Calculated properties

low-density non-crystalline InGaZnO4 (mass density 5.53 g/cm³), Ga atom (with a share of the trapped electrons; neighbours O at 1.86, 1.87 and 1.88 Å; nearest metal Ga at 2.40 Å; 2.53 Å from the defect) at an O vacancy holding one H (charge -1; as H on metal; the missing O was bonded to 1 In and 2 Ga; nearest metals Ga at 1.6 Å, In at 2.1 Å, Ga at 2.5 Å, Zn at 3.4 Å and In at 3.5 Å) | LAK ΔSCF on r2SCAN geometries (remark: not checked against measurements; a learned potential made the glass; metals trap two of the electrons, and in HSE06 such forms are almost never as stable as charge +1; includes a lasting rearrangement of the glass; without the cell's charged background, about 0.2 eV higher per unit of positive charge) | core-level Ga 2p binding-energy shift (relative to its element's mean in the defect-free film): -0.69 eV